First-principles data

crystal & case & theory & remark & adsorption energy (negative if bound) [eV] \\
\hline
CH$_3$CH(CH$_3$)OH/Ru(0001) precovered with dmpd at a density of 1.3 nm⁻² & 1.59 nm² cell, dmpd: 2,4-dimethylpentadienyl & RPBE//rev-vdW-DF2 & the same calculation in rev-vdW-DF2 missed its lab check on clean surfaces & 0.16 \\